First-principles data

Task: estimate the HSE06 (partly with r2SCAN force constants) + T-matrix and Boltzmann transport result for substitutional Fe on the Zn site (Fe_Zn) in indium gallium zinc oxide (ZnInGaO4) [R3m] (orientationally averaged, ordered configuration, 1×10²⁰ cm⁻³ defects in the +1 charge state with 5 unpaired electrons each, without scattering by free carriers) (remark: the same calculation in r2SCAN missed its lab check on dopants that give free carriers; leaves out scattering by the defect's spin or reorientation; the real, disordered material conducts heat much less well).
Answer: LTC at 300 K with the defect modelled solely by its mass difference ΔM 25.3 W/m-K

Task: estimate the PBEsol (partly with r2SCAN force constants) + T-matrix and Boltzmann transport result for Ta on In's site in zinc-blende InP [F-43m] (neutral, 2 unpaired electrons) (remark: the same calculation in r2SCAN missed its lab check; leaves out scattering by the defect's spin or reorientation; from a small supercell, whose images affect the defect strongly).
Answer: κ_L at 300 K with 1 × 10¹⁷ defects/cm³ 51.1 W/m-K, lattice thermal conductivity at 300 K for a defect concentration of 1 × 10¹⁸ cm⁻³ 50.5 W/m-K, phononic thermal conductivity at 300 K with 1 × 10¹⁹ defects per cubic centimetre 46.0 W/m-K, k_ph (300 K, defect conc. 1e20 cm⁻³) 29.3 W/m-K and phonon thermal conductivity at 300 K and a defect density of 1 × 10²¹ cm⁻³ 13.0 W/m-K

Q: What does HSE06 (partly with r2SCAN force constants) + T-matrix and Boltzmann transport give for Hf on Al's site in α-Al2O3 [R-3c] (charge +1, no free-carrier scattering, 1e20 defects/cm³, averaged over directions) (remark: the same calculation in r2SCAN missed its lab check on dopants that give free carriers; the defect's scattering is probably a little low; may not be converged in the phonon mesh)?
A: The phonon thermal conductivity at 300 K with mean free paths limited to 20 nm by boundary scattering is 10.6 W/m-K, the phonon thermal conductivity at 300 K with mean free paths limited to 100 nm by boundary scattering is 15.7 W/m-K and the phonon thermal conductivity at 300 K with mean free paths limited to 1000 nm by boundary scattering is 21.3 W/m-K.

Q: What does PBEsol (partly with r2SCAN force constants) + T-matrix and Boltzmann transport give for substitutional Na on the Si site (Na_Si) in beta-silicon nitride [P63/m] (q = -3, n_def = 1 × 10²⁰ cm⁻³, no scattering by free carriers) (remark: the same calculation in r2SCAN missed its lab check on dopants that give free carriers; the defect's scattering is probably a little low; this method makes the pure crystal's conductivity far too high)?
A: The in-plane (⊥ c) lattice thermal conductivity at 300 K is 40.4 W/m-K and the lattice thermal conductivity along the c axis at 300 K is 72.9 W/m-K.

Task: estimate the PBEsol (partly with r2SCAN force constants) + T-matrix and Boltzmann transport result for an O interstitial defect (O_i) in aluminum nitride (AlN) (charge state 0, 1×10²⁰ defects per cm³) (remark: the same calculation in r2SCAN missed its lab check).
Answer: in-plane (⊥ c) lattice thermal conductivity at 300 K 178 W/m-K and lattice thermal conductivity along the c axis at 300 K 160 W/m-K

Q: What does HSE06 (partly with r2SCAN force constants) + T-matrix and Boltzmann transport give for substitutional Co on the C site (Co_C) in 3C-silicon carbide [F-43m] (+1 charge state, Co relaxes to an interstitial-like position next to the vacated site, phonon scattering by free carriers not included) (remark: the same calculation in r2SCAN missed its lab check on dopants that give free carriers; the defect's scattering is probably a little low; may not be converged in the phonon mesh; rough, as it's largely extrapolated to long waves; from a small supercell, whose images affect the defect strongly; rough, as a distortion around the defect is nearly unstable)?
A: The phonon thermal conductivity at 300 K and a defect density of 1 × 10²¹ cm⁻³ is 48.1 W/m-K.

Task: estimate the r2SCAN + T-matrix and Boltzmann transport result for substitutional Zn on the Al site (Zn_Al) in zinc-blende aluminum phosphide [F-43m] (q = -1, n_def = 1 × 10²⁰ cm⁻³, no scattering by free carriers) (remark: this method missed its lab check on dopants that give free carriers; the defect's scattering is probably a little low).
Answer: phonon thermal conductivity at 300 K with mean free paths limited to 20 nm by boundary scattering 11.1 W/m-K, phonon thermal conductivity at 300 K with mean free paths limited to 100 nm by boundary scattering 22.6 W/m-K and phonon thermal conductivity at 300 K with mean free paths limited to 1000 nm by boundary scattering 38.4 W/m-K

Task: estimate the r2SCAN + T-matrix and Boltzmann transport result for an O interstitial defect (O_i) in gallium nitride (GaN) (charge state +1, 1 unpaired electron, free-carrier scattering neglected, defect concentration 1×10²⁰ cm⁻³, directionally averaged) (remark: this method missed its lab check on dopants that give free carriers; the defect's scattering is probably a little low; leaves out scattering by the defect's spin or reorientation).
Answer: LTC at 300 K with the defect modelled as massless and altering only the interatomic force constants 145 W/m-K